RPBE predicts that HfZrGeTiO8 in No. 82 has an enthalpy of formation of -2.71 eV per atom.

LDA gives Mn3PtAu2Sb3 in P3m1 (remark: doubtful: it includes the strain energy of another functional's geometry) an enthalpy of formation of 0.22 eV per atom.

PBE+U gives RbNaFeO2 in No. 15 an enthalpy of formation of -1.49 eV per atom.

PBEsol gives InGa5P3As3 in Pm an enthalpy of formation of -0.32 eV per atom.

r²SCAN predicts that IrNi3SiGe3 in No. 6 has an enthalpy of formation of -0.35 eV per atom.

PBEsol predicts that tin nitride (Sn3N4) in No. 220 has an enthalpy of formation of 0.23 eV per atom.

PBE+U predicts that La2MnIrO6 double perovskite has an enthalpy of formation of -2.74 eV per atom.

PBE predicts that PbSrTi2O6 in Amm2 has an enthalpy of formation of -2.74 eV per atom.

MACE-MPA-0 (machine-learned potential) gives Pb3HfZr2O9 in No. 65 an enthalpy of formation of -2.60 eV per atom.

revTPSS gives zirconium tin carbide MAX phase (remark: doubtful: it includes the strain energy of another functional's geometry) an enthalpy of formation of -0.97 eV per atom.

PBE predicts that AgPd2Sn in No. 216 has an enthalpy of formation of -0.26 eV per atom.

MACE-MPA-0 (machine-learned potential) predicts that ZnHfSi2O7 in No. 5 has an enthalpy of formation of -2.90 eV per atom.

r2SCAN+rVV10 gives Na4RuIrO6 in C2 (remark: doubtful: it includes the strain energy of another functional's geometry) an enthalpy of formation of -1.53 eV per atom.

r²SCAN gives Co3Ni in No. 10 (remark: doubtful: it includes the strain energy of another functional's geometry) an enthalpy of formation of -0.01 eV per atom.

SevenNet-l3i5 (machine-learned potential) gives Ga3B3N5Sb in No. 156 (remark: doubtful: it includes the strain energy of another functional's geometry) an enthalpy of formation of -0.30 eV per atom.

SevenNet-l3i5 (machine-learned potential) gives Cu2ZnSnO4 in No. 164 an enthalpy of formation of -0.85 eV per atom.

MACE-MPA-0 (machine-learned potential) gives InAlO3 in R-3c an enthalpy of formation of -2.35 eV per atom.

PET-OMat-S (machine-learned potential) gives NiAuIn in No. 194 an enthalpy of formation of 0.02 eV per atom.

PBE gives Ag2SnPbI6 in No. 83 an enthalpy of formation of -0.26 eV per atom.

PBEsol predicts that Ta4VCN4 in No. 8 (remark: doubtful: it includes the strain energy of another functional's geometry) has an enthalpy of formation of -1.32 eV per atom.

LDA predicts that PbCdS2 in No. 8 (remark: doubtful: it includes the strain energy of another functional's geometry) has an enthalpy of formation of -0.43 eV per atom.

LDA gives Pb3HfTi2O9 in No. 99 (remark: doubtful: it includes the strain energy of another functional's geometry) an enthalpy of formation of -2.67 eV per atom.

PBEsol gives orthorhombic nickel monosilicide in No. 62 (remark: doubtful: it includes the strain energy of another functional's geometry) an enthalpy of formation of -0.58 eV per atom. Measurements on it find a formation enthalpy of -20.6 kcal/mol, or -0.447 eV/atom (298 K).

r²SCAN predicts that ordered ZnS0.6Se0.4 in No. 160 (remark: doubtful: it includes the strain energy of another functional's geometry) has an enthalpy of formation of -0.92 eV per atom.

PBEsol gives ordered Ta0.5Nb0.5N in No. 156 an enthalpy of formation of -0.89 eV per atom.

PBE predicts that vanadium dioxide(R) (remark: doubtful: it includes the strain energy of another functional's geometry) has an enthalpy of formation of -2.36 eV per atom. As measured, VO2 (P42/mnm) has a formation enthalpy of -713 kJ/mol (tetragonal).

PBE predicts that ordered Sc0.5In0.5N in No. 12 (remark: doubtful: it includes the strain energy of another functional's geometry) has an enthalpy of formation of -0.74 eV per atom.

MACE-MPA-0 (machine-learned potential) predicts that LaPbAlZrO6 in No. 216 has an enthalpy of formation of -2.94 eV per atom.

PBE+D3(BJ) predicts that As2SeTe2 in No. 12 has an enthalpy of formation of 0.00 eV per atom.

PBEsol predicts that LiAgO in No. 139 (started as I4/mmm) (remark: doubtful: it includes the strain energy of another functional's geometry) has an enthalpy of formation of -1.05 eV per atom.

PBEsol gives Hf3Co3Ge2Si in No. 174 an enthalpy of formation of -0.75 eV per atom.

PBEsol gives Ta3Ti2C5 in No. 12 (remark: doubtful: it includes the strain energy of another functional's geometry) an enthalpy of formation of -0.82 eV per atom.